According to vdW-DF-cx, SbTe2S6 (space group C2/m) has an average volume per atom of 23.9 Å3/atom.